Compound & Symmetry & Case & Functional & Remark & Result \\
\hline
aqueous [Ru(NH3)3(H2O)4]⁴⁺ & - & capped trigonal prismatic, singlet & ωB97M-V/SMD//B3LYP-D4 with no outer waters & - & q$_{IAO}$(Ru) 1.48 e; IAO group charge q(NH₃), mean per ammine ligand 0.48 e; ⟨q$_{IAO}$⟩ of the H₂O ligands 0.27 e; net atomic charge of the most positive H from IAO population analysis 0.465 e \\
Ge vacancy near the SiO$_{2}$/relaxed Si$_{0.25}$Ge$_{0.75}$(001) interface & - & 2.1 Å into the Si$_{0.25}$Ge$_{0.75}$ from interface 2, site bonded to 2 Ge and 2 Si, Fermi level set to the Si$_{0.25}$Ge$_{0.75}$ valence-band maximum, relative to Ge & r²SCAN & one site in one model; the carrier is trapped on other atoms nearby; not converged with the cell's size; not checked against measurements & defect formation energy in charge state -1 2.59 eV; defect formation energy in charge state -2 2.93 eV \\
silicon (100) surface in the 2×1 reconstruction with one chlorine atom at each end of every dimer & - & etch step ClF(g) → Cl (on the site's neighbour Si and a further Si) + F (on the site's own Si), with the surface's Si-Si parted, and Si-Cl formed (the first reaction of ClF near the Si-Si dimer bond of (*Si)2(*SiCl)SiCl), cell area 1.18 nm² & r2SCAN+rVV10 & a state is metallic, and so sensitive to the k-mesh & scissile F–Cl bond length in the transition structure 1.94 angstrom; lower bound on the imaginary frequency of the transition state 264 cm-1 \\
tetragonal BaTiO3 & P4mm & interstitial Ag, with the pure elements as reservoirs & HSE06 & the perfect host is probably unstable at 0 K; a lower state may be missing; not checked against measurements & formation energy ΔE$_{f}$ with the Fermi level at the center of the bandgap 4.82 eV; most stable charge state with the Fermi level at midgap 2 e; formation energy in the +3 charge state with the Fermi level at the valence band maximum 0.11 eV; formation energy in the +2 charge state with the Fermi level at the valence band maximum 1.47 eV; formation energy in the +1 charge state with the Fermi level at the valence band maximum 3.29 eV \\
($\bar{1}$11) surface of monoclinic ZrO$_{2}$, originally clean, then Br-substituted (O replaced by 2 Br, 5.3 per nm²) & - & recoil ejection of ZrBr2 from the surface, ZrBr$_{2}$ kicked collectively along the outward normal, 2 Zr–O + 2 Zr–Br bonds to the surface, Zr depth 1.93 Å below the top atom, cell area 1.33 nm², 0 K & HSE06 on r2SCAN geometries & not checked against measurements & energy to remove a neutral ZrBr$_{2}$ fragment to infinity without any relaxation 10.82 eV \\
platinum & Fm$\bar{3}$m & Fe impurity on the (111) surface, unreconstructed vicinal (332) surface, close-packed B-type steps (triangular microfacet), terrace width 12.8 Å, one Fe atom per 8.3 Å of step length & PBEsol & the same calculation in r2SCAN+rVV10 missed its lab check & step-edge binding energy E$_{b}$ (most favourable terrace site to most favourable step site, positive for attraction to the step) 0.06 eV; change in step formation energy per unit length when Fe moves from a terrace site to a step site -7 meV/Å; base-10 logarithm of the occupation of the most favourable step site relative to the most favourable terrace site (dilute Boltzmann approximation, 25 °C) 1.0; base-10 logarithm of the occupation of the most favourable step site relative to the most favourable terrace site (dilute Boltzmann approximation, 200 °C) 0.6; base-10 logarithm of the occupation of the most favourable step site relative to the most favourable terrace site (dilute Boltzmann approximation, 400 °C) 0.4 \\
reaction AsCl$_{2}$(NiPr$_{2}$)(g) → AsCl$_{2}$(g) + NiPr$_{2}$(g) & - & - & B2GP-PLYP-D3(BJ)//ωB97X-D3(BJ) & not checked against measurements & D_0 2.61 eV \\
In-Ga-Zn oxide (amorphous, 3:2:1 metal atomic ratio) & - & O atom (bonded to 1 In and 2 Ga at 1.86 to 2.21 Å), defect-free, melt-quenched sample 4 & LAK on r2SCAN geometries & such values missed their lab check; a learned potential made the glass & C_Q (e²qQ/h) of ¹⁷O 4.95 MHz \\
amorphous In-Zn oxide (In:Zn = 5:1) & - & O atom (neighbours In at 2.11 Å (which has 5 O), In at 2.14 Å (5 O), In at 2.20 Å (5 O); 3.22 Å from the defect) at an O vacancy (charge +2; the missing O was bonded to 3 In; nearest metals In at 2.3 Å, In at 2.5 Å, In at 3.0 Å, In at 3.6 Å and In at 3.7 Å) & LAK with a full core hole on r2SCAN geometries & such values missed their lab check; a learned potential made the glass; includes a lasting rearrangement of the glass & O K-edge XAS onset shift vs. the same atom in the defect-free structure -0.74 eV; shift of the intensity-weighted mean energy of the O K-edge absorption vs. the same atom with the defect absent 0.27 eV \\
monoclinic hafnium dioxide & P2$_{1}$/c & Mg-Cu pair (Mg$_\text{Hf}$–Cu$_\text{i}$), charge +2, spin 1/2, about C1 symmetry, nucleus: O with 3 Hf at 2.03 to 2.19 Å, 2.72 Å from the atom with the most spin & HSE06 & - & isotropic ¹⁷O HFCC -8.97 MHz; A$_{dip}$(¹⁷O) (A∥ = A$_{iso}$ + 2A_dip) -8.81 MHz; ¹⁷O quadrupolar coupling constant C$_{Q}$ -0.87 MHz; quadrupolar asymmetry parameter η$_{Q}$ 0.17; site spin magnetisation (Voronoi-cell integration) 0.049 electrons; local s-channel spin population (PAW-sphere projection) 0.001 electrons \\
α-aluminium oxide & - & Ga-N pair (Ga$_\text{Al}$–N$_\text{O}$), charge 0, spin 1/2, about C1 symmetry, nucleus: O with 4 Al at 1.87 to 2.03 Å, 2.69 Å from the atom with the most spin & HSE06 & - & principal component of A(¹⁷O) with the smallest absolute value -7.23 MHz; oxygen-17 hyperfine interaction tensor eigenvalue with the middle absolute value -7.24 MHz; ¹⁷O principal hyperfine coupling constant (largest in magnitude) -28.7 MHz; A$_{iso}$^core(¹⁷O) 5.55 MHz \\
an N dangling bond (backed by two Si) near the interface of SiO2 on Si3N4 & - & 2.8 Å into the amorphous Si3N4 from interface 2, total charge 0, reaction: N-H → bare N + H on a nearby anion & HSE06 & one path at one site in one model; not checked against measurements & forward barrier height 1.58 eV; E$_{a}$,rev 0.09 eV; reaction energy, ΔE 1.49 eV \\
hydroxylated α-cristobalite SiO$_{2}$(101) (single silanols, 4.9 OH/nm²) & - & reaction O-SiHCl2* + N2O → O-SiCl2(OH)* + N2 (oxidant's insertion; following O-H* + SiHCl3 → O-SiHCl2* + HCl; the grafted Si is bonded to one O of the surface), cell area 1.63 nm² & transition-state theory on HSE06-D3(BJ)//r2SCAN+rVV10 & not checked against measurements & log10(k/s⁻¹) from the adsorbed state at 300 °C -6.2; log10(k/s⁻¹) from the adsorbed state at 400 °C -3.4 \\
In-Ga-Zn oxide (amorphous, 3:1:1 metal atomic ratio) & - & defect-free, melt-quenched sample 6 & LAK ΔSCF on r2SCAN geometries & such values missed their lab check; a learned potential made the glass & change in the mean O 1s − In 3d binding energy difference relative to crystalline In$_{2}$O$_{3}$ -0.01 eV; average O 1s − Ga 2p core-level binding energy difference minus that of crystalline β-Ga$_{2}$O$_{3}$ -0.38 eV; change in the mean O 1s − Zn 2p binding energy difference relative to crystalline ZnO -0.34 eV \\
Ca segregated at the Σ5 (310)[001] symmetric tilt grain boundary in bcc Mo & - & one solute per 0.78 nm² of GB, occupying the Mo site that is most compressed & r²SCAN & this method missed its lab check & segregation energy ΔE$_{seg}$ from a bulk Mo substitutional site (negative if bound) 0.04 eV \\
amorphous CaMgSi2O6 & - & one Ar atom, at one cell's bottleneck, in a ring of 1 Ca, 2 Mg, 3 Si and 6 O atoms, centred 1.53 Å from the nearest atom of the undisturbed glass, closest contact Ar to O 2.50 Å, at the transition state & r2SCAN+rVV10 & a learned potential made the glass; bonds of the glass change & atoms-in-molecules (AIM) charge on argon -0.03 e; largest single-atom displacement of the glass network 1.39 angstrom; glass strain energy 2.20 eV \\